Computed values

- SnTi2Cd2O8 [C2/m]: DFT-PBEsol lowest zone-centre optic mode frequency (negative when imaginary) 55.46 cm^-1, average electronic part of the relative permittivity 5.135, static refractive index n(0) averaged over directions 2.266
- Zr7Mg [Immm]: MACE-MPA-0 (machine-learned potential) lowest zone-centre optic mode frequency (negative when imaginary) 41.32 cm^-1
- Pt4LaBa [F-43m]: DFT-PBEsol lowest zone-centre optic mode frequency (negative when imaginary) 73.25 cm^-1
- LiCs2NF6 [Fm-3m], at 3 GPa: DFT-HSE06 lowest zone-centre optic mode frequency (negative when imaginary) -431.6 cm^-1
- MgPb3O [Pm-3m]: DFT-HSE06 lowest zone-centre optic mode frequency (negative when imaginary) -49.43 cm^-1
- C2H6Br5SeTa [Cmc2_1], at 4 GPa: rVV10 lowest zone-centre optic mode frequency (negative when imaginary) -37.19 cm^-1
- Nb2MgS4 [Pnnm]: PET-OMat-S (machine-learned potential) lowest zone-centre optic mode frequency (negative when imaginary) 58.36 cm^-1
- Sr2Ga2Se5 [Ima2]: PET-OMAD-S (machine-learned potential) lowest zone-centre optic mode frequency (negative when imaginary) -36.07 cm^-1
- Y5Ti3N8 [I4/mmm], C2/m order with 58% unlike pairs: SevenNet-0 (machine-learned potential) lowest zone-centre optic mode frequency (negative when imaginary) -189.7 cm^-1
- InCa5 [C2/m]: PET-OMat-S (machine-learned potential) lowest zone-centre optic mode frequency (negative when imaginary) 50.76 cm^-1
- Mg6S5Te [C2]: PET-OMat-S+D3(BJ) (machine-learned potential) lowest zone-centre optic mode frequency (negative when imaginary) 71.83 cm^-1
- GaPd9Sc2 [P4/mmm]: DFT-PBEsol lowest zone-centre optic mode frequency (negative when imaginary) 76.06 cm^-1
- Bi4Li3La3 [I-43d]: MACE-MPA-0 (machine-learned potential) lowest zone-centre optic mode frequency (negative when imaginary) 54.48 cm^-1
- Al6PAs5 [R3]: PET-MAD-S 1.6 (machine-learned potential) lowest zone-centre optic mode frequency (negative when imaginary) 81.44 cm^-1
- HgLi2SiS3Se [Cm]: MACE-MPA-0 (machine-learned potential) lowest zone-centre optic mode frequency (negative when imaginary) 43.44 cm^-1
- TiSe (titanium(II) selenide) [P6_3/mmc], at the lattice parameters of TiPo: DFT-PBEsol lowest zone-centre optic mode frequency (negative when imaginary) -67.24 cm^-1
- Ir3TaO8 [R-3]: SevenNet-0 (machine-learned potential) lowest zone-centre optic mode frequency (negative when imaginary) 29.88 cm^-1
- Co4Hf5Ge [P4/mmm]: PET-OMat-S (machine-learned potential) lowest zone-centre optic mode frequency (negative when imaginary) 23.35 cm^-1
- RhThP [F-43m]: MACE-MPA-0 (machine-learned potential) lowest zone-centre optic mode frequency (negative when imaginary) 66.80 cm^-1
- Fe4Pt3Ni [Pmmm]: EAM (force field) lowest zone-centre optic mode frequency (negative when imaginary) 87.82 cm^-1
- InAu6Pd [I4/mmm]: DFT-PBEsol lowest zone-centre optic mode frequency (negative when imaginary) 49.87 cm^-1
- Na2BeSiTeSe3 [P1]: PET-MAD-S 1.6 (machine-learned potential) lowest zone-centre optic mode frequency (negative when imaginary) 57.24 cm^-1
- Nb2ZnAl3 [R-3m]: MACE-MPA-0 (machine-learned potential) lowest zone-centre optic mode frequency (negative when imaginary) 91.88 cm^-1
- Bi2SO6 [Cmce]: MACE-MPA-0 (machine-learned potential) lowest zone-centre optic mode frequency (negative when imaginary) -626.2 cm^-1